Simulation summary

crystal; case; method; remark; ΔE_seg (reference: most stable solute site in bulk Ru, negative = segregation favored) [eV]
Co diffusion along the coincidence interface of Ru(0001) with Ti-terminated TiN(111); matched at 16:13 surface cells, rotated by 13.9°, TiN strained by 0.3% and 0.3%; r²SCAN; "this method missed its lab check; an idealized interface"; -0.45